## N dangling bond (backed by two Si and one Ga) near the interface of Si<sub>3</sub>N<sub>4</sub> on the polar faces of Al<sub>0.25</sub>Ga<sub>0.75</sub>N, 1.1 Å into the amorphous Si3N4 from interface 1, the metal face, (0001), of Al0.25Ga0.75N against Si3N4, total charge 0, reaction: N-H + H′2 → N-H′ + HH′
r²SCAN results
remark: one path at one site in one model; an end point may not be fully relaxed; more than one step, with one saddle converged; not checked against measurements
activation energy of the reverse reaction: 1.83 eV

## (101) surface of α-cristobalite SiO<sub>2</sub> with a single-silanol density of 4.9 nm⁻², C atom (in C2H6ClSi; bonded to 3 H and Si; one of 2 alike) of the adsorbed product of the step O-H* + SiMe3Cl → O-SiMe2Cl* + CH4, coverage 0.61 per nm²
HSE06 ΔSCF on r²SCAN+rVV10 geometries results
remark: its lab check passed, but had no case like this; the product may have lower forms
C 1s XPS peak position on a binding-energy scale zeroed at the adsorbate-free surface's vacuum level and calibrated with one measured line: 290.06 eV

## a-SiCN:H with 39 at.% H (modeled as Si<sub>36</sub>N<sub>22</sub>C<sub>28</sub>H<sub>54</sub>), reaction Si-N + NH3 → Si-NH2 + H-N of one molecule with one Si-N bond, mean over 3 typical bonds
r²SCAN on r²SCAN+rVV10 geometries results
remark: the same calculation in r2SCAN+rVV10 missed its lab check on reaction energies; the glass is a bond-switching model; at some sites the attacked bond doesn't fully break
product-state energy with the free molecule plus empty glass as the zero of energy (negative = more stable): 1.34 eV

## Al-terminated CsCl-type NiAl(100) with 3.8 O atoms per nm², deposited at random and annealed, mean of 2 samples, 131 Å² surface cell
PBEsol + Boltzmann transport results
remark: the same calculation in r2SCAN missed its lab check on pure metals
non-specularity 1 − p of electron scattering (0 if specular): 0.763
thickness-normalised excess resistivity Δρ·d for one surface of a thick film: 8.74 μΩ cm nm

## low-density a-InGaZnO<sub>4</sub> (ρ = 4.75 g/cm³), Zn atom (bonded to 4 O; 3.02 Å from the defect) at an O vacancy holding two H (charge 0; as two H on metals; the missing O was bonded to 2 In and 1 Ga; nearest metals Ga at 1.7 Å, In at 2.0 Å, In at 2.4 Å, Ga at 3.3 Å and Zn at 3.8 Å)
r²SCAN results
remark: not checked against measurements; a learned potential made the glass; with the core hole its sign may differ
Zn 1s BE shift (initial state only) vs. mean Zn BE of the defect-free film: -0.01 eV
initial-state ΔBE(Zn 1s) vs. the same atom without the defect: 0.11 eV

## OH on Rh(211), 1.07 nm² cell
rev-vdW-DF2 results
remark: the surface itself rearranges; at best metastable in rev-vdW-DF2
work function at a coverage of 17.8 per nm²: 4.76 eV
mean Bader charge per adsorbate at 17.8 per nm²: -0.40 e

## gas-phase ion-pair formation e⁻ + MoOCl(OtBu) → MoCl(OtBu)⁺ + O⁻ + e⁻
PBE0-D3(BJ)//ωB97X-D3(BJ) results
remark: not checked against measurements
thermodynamic energy threshold E<sub>thr</sub> at 0 K: 12.26 eV

## single gas-phase pair of neutral Nb and Tl atoms, lowest electronic state found, relative to the separate atoms
scalar-relativistic ωB97M-V results
remark: not checked against measurements
potential energy of interaction with the atoms 0.8 Å apart: 733.7 eV
potential energy of interaction with the atoms 0.9 Å apart: 447.6 eV
potential energy of interaction with the atoms 1 Å apart: 281.2 eV

## β-Si<sub>3</sub>N<sub>4</sub>, vacancy–Ge complex (v<sub>N</sub>–Ge<sub>Si</sub>), on the N site with 3 Si neighbours at a mean 1.74 Å, net spin 1 μB at charge -2 and 0 μB at charge -3, in a metastable form at charge -3
HSE results
remark: such barriers missed their lab check, and real ones can be far lower
E<sub>b</sub>,n (classical, CC diagram, q = -2 before capture): 0.00 eV
Marcus barrier for electron capture in charge state -2: 0.00 eV

## amorphous Ga<sub>2</sub>O<sub>3</sub> (a-Ga<sub>2</sub>O<sub>3</sub>), Ga atom (bonded to 5 O at 1.86 to 2.08 Å), defect-free, quenched sample 4
LAK on r²SCAN geometries results
remark: such values missed their lab check; a learned potential made the glass
NQCC C_Q for Ga-71: 7.1 MHz

## TiN (100), bare, reaction Mo(cht)(CO)3 → Mo(cht)(CO)2* + CO* (Mo(cht)(CO)3 = tricarbonyl(cycloheptatriene)molybdenum) at a full inhibitor layer of acetic acid (bound by AcOH → C2H3O2* + ½ H2; 5.6 per nm²), less one molecule per cell,, 1.78 nm² cell
rev-vdW-DF2//r²SCAN+rVV10 results
remark: not checked against measurements; a higher saddle may lie on the way; from a constrained structure, not a true saddle; its electronic state is in doubt
apparent barrier (transition state vs. separated reactants): 0.17 eV
energy barrier with respect to the adsorbed state: 1.03 eV
increase in TS energy caused by the inhibitor, relative to the uninhibited surface, each at its best site: 0.75 eV

## GaN(10-10), with one F on each top Ga and one H on each top N, band of the antisymmetric Ga-N stretch of NH bonded to three Ga (mixed with the skeletal bend at NH bonded to three Ga; skeletal bend at Ga bonded to F and three N; 11 modes per cell), 1.0 nm² cell
GGA-PBEsol results
remark: not checked against measurements; less sure, as it couples to atoms that were held
integrated IR absorption intensity per cell, polarised along the surface normal: 1.8 km/mol

## yttrium aluminum garnet (Y<sub>3</sub>Al<sub>5</sub>O<sub>12</sub>), Ru on the Y site (Ru<sub>Y</sub>)
r²SCAN with HSE06 band edges results
remark: less sure for a partly filled d or f shell; the host's gap may be too narrow
E(-1/-2) - E<sub>VBM</sub>: 5.47 eV
E<sub>CBM</sub> - E(-1/-2): 0.78 eV

## bare W(110), C atom (bonded to H and 2 C, and to 2 W of the surface; one of 2 alike) of intact adsorbed pyrrole, coverage 0.88 per nm²
r²SCAN ΔSCF on r²SCAN+rVV10 geometries results
remark: not checked against measurements
core-level C 1s binding-energy shift (relative to C bonded to H and 2 C in gaseous pyrrole, after adding the adsorbate-free surface's work function): -0.66 eV
initial-state part of the C 1s shift (relative to C bonded to H and 2 C in gaseous pyrrole, after adding the adsorbate-free surface's work function): 2.53 eV
final-state (screening) part of the C 1s shift (relative to C bonded to H and 2 C in gaseous pyrrole, after adding the adsorbate-free surface's work function): -3.19 eV

## the reaction CH3C(CH)NCCH3* → CH3C(CH)N* + CH3C* on Si-terminated CoSi2(111)
harmonic transition-state theory on rev-vdW-DF2 results
remark: this method missed its lab check on barriers
log10 k<sub>fwd</sub> (s⁻¹) at 200 °C: 3.9
log10 k<sub>fwd</sub> (s⁻¹) at 300 °C: 5.6
log10 k<sub>fwd</sub> (s⁻¹) at 400 °C: 6.8
log10 of the reverse rate constant in s⁻¹ at 300 °C, per site at unit coverages: 6.5

## amorphous phase of In-Ga-Zn-O with 3:1:1 cation stoichiometry, O atom (of those within 4 Å) whose 1s level changes most at an O vacancy holding two H (charge 0)
HSE06 on r²SCAN geometries results
remark: such values missed their lab check; a learned potential made the glass
site-averaged magnitude of C_Q for ¹⁷O (4 sites): 4.40 MHz
4-site minimum of the magnitude of C_Q = eQV_zz/h for O-17: 2.82 MHz
unsigned ¹⁷O QCC (C_Q), max. over 4 sites: 5.98 MHz
standard deviation (1σ) of the magnitude of the ¹⁷O quadrupolar coupling constant C_Q over 4 sites: 1.52 MHz

## a-Al<sub>2</sub>O<sub>3</sub>/a-In<sub>3</sub>GaZn<sub>2</sub>O<sub>8</sub> interface with a nearby oxygen vacancy, 1.4 Å into the amorphous Al2O3 from interface 2, total charge +2, reaction: H in the O vacancy + H on a nearby anion → the vacancy + H2
HISS results
remark: one path at one site in one model; the products have a lower arrangement; not checked against measurements
activation energy of the reverse reaction: 0.53 eV

## wurtzite Zn0.67Mg0.33O with Ga on 12.5% of the cation sites and compensating vacancies on 6.25% of the cation sites, stress-free, one quasi-random Zn23Mg16Ga6O48 cell, single domain
r²SCAN+rVV10 results
remark: not checked against measurements
piezoelectric stress constant e33: 1.82 C/m2
piezoelectric stress constant e31: -0.67 C/m2
piezoelectric stress constant e15: -0.42 C/m2
effective thin-film piezoelectric coefficient e<sub>31</sub>,f: -1.96 C/m2

## antipolar orthorhombic (Pbca) ZrO2 with Sn on 3.12% of the cation sites and uncompensated vacancies on 3.12% of the O sites, stress-free, one quasi-random Zr31SnO62 cell
r²SCAN results
remark: not checked against measurements
ΔE vs. Pca2_1: 0.3 meV per formula unit

## the reaction MoO(OH)Cl2* → MoOCl2* + OH* on Mo(321)
r²SCAN+rVV10//rev-vdW-DF2 results
remark: the same calculation in rev-vdW-DF2 missed its lab check; further bonds break past the saddle
activation energy from the adsorbed reactant: 0.47 eV

## the reaction MoOCl4* → MoCl4* + O* on Si-terminated tetragonal MoSi2(112)
harmonic transition-state theory on optB88-vdW//rev-vdW-DF2 results
remark: the same calculation in rev-vdW-DF2 missed its lab check on barriers; the surface itself rearranges; an earlier saddle may be higher; it probably has a faster way to split; only an estimate, as no saddle converged; further bonds break past the saddle
log10 k<sub>fwd</sub> (s⁻¹) at 200 °C: 10.5
log10 k<sub>fwd</sub> (s⁻¹) at 300 °C: 10.8
log10 k<sub>fwd</sub> (s⁻¹) at 400 °C: 11.0
log10 of the reverse rate constant in s⁻¹ at 300 °C, per site at unit coverages: 7.4
log10 of the reactive sticking coefficient at 300 °C: 0.0

## Pca2_1 ZrO<sub>2</sub> (011) slab in vacuum (8 cation layers), polar axis c, at -1.5% biaxial strain, bare, faces named by its polarization as cut
r²SCAN+rVV10 results
remark: not checked against measurements; the film left that phase as it relaxed, and what it became depends on the search
interplanar spacing of cation planes 1 and 2, indexed from the surface the polarization points toward: 1.186 Å
interplanar spacing of cation planes 2 and 3, indexed from the surface the polarization points toward: 2.499 Å
interplanar spacing of cation planes 3 and 4, indexed from the surface the polarization points toward: 1.338 Å
interplanar spacing of cation planes 4 and 5, indexed from the surface the polarization points toward: 2.393 Å
interplanar spacing of cation planes 5 and 6, indexed from the surface the polarization points toward: 1.337 Å
interplanar spacing of cation planes 6 and 7, indexed from the surface the polarization points toward: 2.500 Å

## the gas-phase ion-pair formation e⁻ + TiF(NH3) → TiF⁻ + NH3⁺ + e⁻
B2GP-PLYP-D3(BJ)//ωB97X-D3(BJ) results
remark: not checked against measurements; a ground state's spin is unsure
thermodynamic energy threshold E<sub>thr</sub> at 0 K: 10.08 eV

## a-Si<sub>3</sub>N<sub>4</sub> (4.3 NH<sub>2</sub>/nm², 4.3 NH/nm²) vs. a-SiO<sub>2</sub> (4.1 OH/nm²), initial uptake of tricarbonyl(trimethylenemethane)ruthenium after the inhibitor trimethoxy(propyl)silane (100 Pa; a full layer wherever it stays), precursor at 10 Pa
transition-state theory on HSE06-D3(BJ)//r²SCAN+rVV10 (no better than guessing on published processes) results
remark: r2SCAN+rVV10 missed its lab check on sticking probabilities; first steps on ideal surfaces, not a film's selectivity; one patch of a glass that a learned potential made; the limits are for a further step that takes 1 s or no time; the reference surface relaxed to a lower form; the slab has a lower form; this approach missed its lab check on selectivity
lower limit of the base-10 logarithm of the rate of uptake on Si<sub>3</sub>N<sub>4</sub> relative to that on SiO<sub>2</sub> at 150 °C: -5.6
lower limit of the base-10 logarithm of the rate of uptake on Si<sub>3</sub>N<sub>4</sub> relative to that on SiO<sub>2</sub> at 250 °C: -6.3
lower limit of the base-10 logarithm of the rate of uptake on Si<sub>3</sub>N<sub>4</sub> relative to that on SiO<sub>2</sub> at 350 °C: -5.0
log10(r_Si<sub>3</sub>N<sub>4</sub>/r_SiO<sub>2</sub>) upper bound (150 °C): -2.3
log10(r_Si<sub>3</sub>N<sub>4</sub>/r_SiO<sub>2</sub>) upper bound (250 °C): 0.5
log10(r_Si<sub>3</sub>N<sub>4</sub>/r_SiO<sub>2</sub>) upper bound (350 °C): 2.7

## an O vacancy holding one H in amorphous In-Ga oxide (In:Ga = 1:5), mean over sites, Fermi level at the conduction band minimum, against ½O2 and ½H2
HSE06 (relaxed in HSE06) results
remark: a learned potential made the glass; not checked against measurements; some of its traps are shallow in r2SCAN, and may ionise in a larger cell
E^f (q = -1): 4.49 eV

## Si–H oxidation in Si(GeH<sub>3</sub>)(OH)<sub>2</sub>–H (SiGe model cluster) by HO<sub>2</sub>⁻(aq), 3 further explicit waters, etchant at 1 mol/L, multistep oxidation
ωB97M-V/C-PCM//B3LYP-D4 results
remark: this method missed its lab check
ΔG‡(25 °C, largest rise from reactants or any earlier minimum): 59.0 kJ mol⁻¹
per-bond log10 TST rate (rate in s⁻¹) for 1 M etchant at T = 25 °C: 2.5

## AlH<sub>2</sub>_ads → AlH_ads + H_ads on aluminum-terminated theta-phase CuAl<sub>2</sub>(001)
harmonic transition-state theory on optB88-vdW//rev-vdW-DF2 results
remark: the same calculation in rev-vdW-DF2 missed its lab check on barriers; the saddle is mainly another motion than the bond's breaking
log10 k<sub>fwd</sub> (s⁻¹) at 200 °C: 8.4
log10 k<sub>fwd</sub> (s⁻¹) at 300 °C: 9.3
log10 k<sub>fwd</sub> (s⁻¹) at 400 °C: 9.9
log10 of the reverse rate constant in s⁻¹ at 300 °C, per site at unit coverages: 10.0

## single gas-phase pair of neutral O and Mn atoms, lowest electronic state found, head-on collision, by centre-of-mass energy
scalar-relativistic PBE0 results
remark: not checked against measurements
distance of closest approach at 1 eV: 1.259 Å
distance of closest approach at 3 eV: 1.214 Å
distance of closest approach at 10 eV: 1.100 Å
distance of closest approach at 30 eV: 0.929 Å
distance of closest approach at 100 eV: 0.721 Å
distance of closest approach at 300 eV: 0.550 Å

## Y<sub>5</sub>Pd<sub>2</sub>In<sub>4</sub> (No. 55), r2SCAN structure, axes c < a < b
LAK + Boltzmann transport with a constant mean free path results
remark: the same calculation in r2SCAN missed its lab check; so anisotropic that a polycrystal's value can lie far from the mean
1/(e·abs(mean R<sub>H</sub>)) at 295 K: 2.18 ×10²² cm⁻³
Hall mobility at 295 K divided by the mean free path in nm: 1.18 cm² V⁻¹ s⁻¹

## monoclinic (P21/c) ZrO2 with Lu on 6.25% of the cation sites and compensating vacancies on 1.56% of the O sites, stress-free, one quasi-random Zr30Lu2O63 cell
r²SCAN+rVV10 results
remark: not checked against measurements
bulk modulus K (VRH): 173 GPa
Hill shear modulus, G<sub>H</sub>: 90 GPa

## bixbyite In<sub>2</sub>O<sub>3</sub> (No. 206), vacancy–Mg complex (v<sub>In</sub>–Mg<sub>In</sub>), charge -1, spin 1/2, on the In site with 6 O at a mean 2.18 Å and the In site with 6 O at a mean 2.19 Å, about C1 symmetry, nucleus: O with 1 O at 1.31 Å and 1 In at 2.47 Å, with the most spin
HSE results
remark: the sign means little, as η is near 1
quadrupolar coupling constant χ of oxygen-17: 14.9 MHz
η: 0.92

## SiO<sub>2</sub> on (001)-oriented Si, O atom (bonded to 2 Si at 1.63 Å with an angle of 128°; 3.4 Å from the defect's centre; 4.7 Å into the amorphous SiO2 from the interface) at a Si dangling bond (backed by three O) (charge 0; spin moment 1 μB; 3.1 Å into the amorphous SiO2 from the interface) in a stack
PBEsol ΔSCF on HSE06 geometries results
remark: atoms' shifts narrowly missed their lab check; one small model of the interface; the mean of any spin-split line
O 1s binding energy shift relative to the average inside the defect-free amorphous SiO<sub>2</sub>: -0.02 eV